Computed values

Formula & Symmetry & System & Theory & Remark & Energy of formation [eV] \\
\hline
cubic PbCl$_{2}$ & Fm$\bar{3}$m & Pb$_{\mathrm{i}}^{0}$, 24-atom cell, Pb-rich & PET-OMAD-S (machine-learned potential) & doubtful: it includes the strain energy of another functional's geometry & 2.1 \\
Nb3Ru4Al & P4/mmm & neutral Nb-on-Al antisite, 32-atom cell, from the pure elements & HSE & doubtful: it includes the strain energy of another functional's geometry & 1.6 \\
tetragonal Ba$_{2}$Pt$_{3}$PdZn$_{4}$ & P$\bar{4}$m2 & Va$_{\mathrm{Zn}}^{0}$ (site 1 of 3), 30-atom cell, from the pure elements & HSE & doubtful: it includes the strain energy of another functional's geometry & 1.3 \\
BiIn$_{3}$Te$_{6}$ & - & Va$_{\mathrm{In}}^{0}$ (5-fold site) in a sheet, 40-atom cell, from the pure elements & PET-MAD-S 1.6 (machine-learned potential) & doubtful: the cells may differ in a second way, such as a distortion that only some of them made, so their differences needn't come from the stated change & 0.8 \\
orthorhombic HfAgZn$_{14}$ & Amm2 & Va$_{\mathrm{Zn}}^{0}$ (next to 2 Ag, 2 Hf and 7 Zn), 32-atom cell, from the pure elements & HSE & doubtful: it includes the strain energy of another functional's geometry & 0.5 \\
orthorhombic BaCaZnS$_{3}$ & Cmcm & Ca$_{\mathrm{i}}^{0}$, 36-atom cell, from the pure elements & rMS-RPBEl & doubtful: it includes the strain energy of another functional's geometry & 2.4 \\
NpSbSe & P4/nmm & neutral Sb vacancy, 24-atom cell, from the pure elements & HSE & doubtful: it includes the strain energy of another functional's geometry & 1.0 \\
tetragonal YScInAl & P4mm & Y$_{\mathrm{In}}^{0}$, 32-atom cell, from the pure elements & HSE & doubtful: it includes the strain energy of another functional's geometry & 1.1 \\
hexagonal HfNi$_{6}$Si$_{4}$ & P$\bar{6}$m2 & Va$_{\mathrm{Si}}^{0}$ (9-fold site), 33-atom cell, from the pure elements & GGA-PBEsol & - & 3.0 \\
monoclinic TiMo$_{3}$STe$_{7}$ & Pm & Va$_{\mathrm{Te}}^{0}$ (site 7 of 7), 24-atom cell, from the pure elements & HSE & doubtful: it includes the strain energy of another functional's geometry & 3.1 \\
orthorhombic Ti$_{10}$Ge$_{3}$Si$_{3}$ & Amm2 & Ge$_{\mathrm{Ti}}^{0}$ (next to 3 Ge, 3 Si and 2 Ti), 32-atom cell, from the pure elements & r²SCAN & - & 2.4 \\
tetragonal LuPt$_{2}$Si$_{2}$ & P4/nmm & Lu$_{\mathrm{i}}^{0}$, 30-atom cell, from the pure elements & GGA-PBEsol & - & 3.1 \\
orthorhombic Y$_{7}$Au$_{2}$Te$_{2}$ & Imm2 & Va$_{\mathrm{Te}}^{0}$ (8-fold site), 33-atom cell, from the pure elements & TM & doubtful: it includes the strain energy of another functional's geometry & 4.4 \\
W3VS7Te & P3m1 & neutral Te-on-S antisite (site 2 of 7), 36-atom cell, from the pure elements & PET-OMat-S (machine-learned potential) & doubtful: it includes the strain energy of another functional's geometry & 1.4 \\
tetragonal Sr$_{10}$Bi$_{4}$O$_{3}$ & I4/mmm & Bi$_{\mathrm{Sr}}^{0}$ (site 2 of 4), 34-atom cell, from the pure elements & r2SCAN+D3(BJ)+SOC & doubtful: it includes the strain energy of another functional's geometry & -0.6 \\
CoNi2CuAl4 & P4mm & neutral Ni-on-Al antisite (next to 6 Al, 4 Cu and 4 Ni), 32-atom cell, from the pure elements & vdW-DF2 & doubtful: it includes the strain energy of another functional's geometry & 0.3 \\
tetragonal SrIrGe$_{3}$ & I4mm & Va$_{\mathrm{Ir}}^{0}$, 25-atom cell, from the pure elements & r2SCAN+SOC & doubtful: it includes the strain energy of another functional's geometry & 2.3 \\
monoclinic BaGeAs$_{2}$O$_{8}$ & C2/m & Ge$_{\mathrm{i}}^{0}$, 36-atom cell, from the pure elements & GGA-PBEsol & - & 1.2 \\
monoclinic Cd$_{2}$Zn$_{4}$S$_{5}$Se & Cm & Cd$_{\mathrm{i}}^{0}$, 36-atom cell, from the pure elements & rev-vdW-DF2 & doubtful: it includes the strain energy of another functional's geometry & 3.0 \\
cubic HfS$_{2}$ & Fd$\bar{3}$m & Va$_{\mathrm{S}}^{0}$, 24-atom cell, S-rich & vdW-DF & doubtful: it includes the strain energy of another functional's geometry & 4.2 \\
trigonal CsAu$_{3}$S$_{2}$ & P$\bar{3}$m1 & Va$_{\mathrm{Cs}}^{0}$, 36-atom cell, from the pure elements & r²SCAN & doubtful & 3.8 \\
tetragonal Cd$_{2}$Hg$_{5}$Te$_{7}$ & I$\bar{4}$m2 & Va$_{\mathrm{Hg}}^{0}$ (site 3 of 3), 28-atom cell, from the pure elements & SevenNet-l3i5 (machine-learned potential) & - & 0.9 \\
TiSiC2 & P-4m2 & neutral Li interstitial, 32-atom cell, from the pure elements & HSE & doubtful: it includes the strain energy of another functional's geometry & 0.5 \\
Mo8P5 & Pm & neutral P vacancy (site 3 of 5), 26-atom cell, Mo-rich & HSE & doubtful: it includes the strain energy of another functional's geometry & 2.1 \\
rhombohedral Y$_{3}$Zr$_{3}$TaN$_{8}$ & R$\bar{3}$m & Y$_{\mathrm{Zr}}^{0}$, 30-atom cell, from the pure elements & PET-OMAD-S (machine-learned potential) & - & 0.6 \\
monoclinic Ge$_{9}$Si$_{5}$ & Cm & Va$_{\mathrm{Ge}}^{0}$ (site 3 of 9), 42-atom cell, Si-rich & GGA-PBEsol & - & 2.8 \\
monoclinic Ti$_{7}$CN$_{6}$ & C2/m & Va$_{\mathrm{Ti}}^{0}$ (site 3 of 4), 42-atom cell, from the pure elements & GGA-PBEsol & - & 3.6 \\
tetragonal LaCuAuGe$_{2}$ & I$\bar{4}$m2 & Au$_{\mathrm{La}}^{0}$, 25-atom cell, from the pure elements & HSE & doubtful: it includes the strain energy of another functional's geometry & 5.0 \\
cubic SrLaCoH$_{6}$ & F$\bar{4}$3m & Va$_{\mathrm{La}}^{0}$, 36-atom cell, from the pure elements & GGA-PBEsol & - & 1.7 \\
tetragonal Zr$_{2}$GaSb$_{3}$ & P$\bar{4}$m2 & Zr$_{\mathrm{Sb}}^{0}$ (9-fold site), 24-atom cell, from the pure elements & r2SCAN+rVV10 & doubtful: it includes the strain energy of another functional's geometry & 2.6 \\
triclinic Tl$_{2}$CN$_{2}$ & P$\bar{1}$ & N$_{\mathrm{C}}^{0}$ (site 2 of 2), 30-atom cell, from the pure elements & r²SCAN & - & 2.4 \\
trigonal La$_{3}$Pt$_{2}$NiIn$_{3}$ & P31m & Ni$_{\mathrm{i}}^{0}$, 27-atom cell, from the pure elements & HSE & doubtful: it includes the strain energy of another functional's geometry & 1.2 \\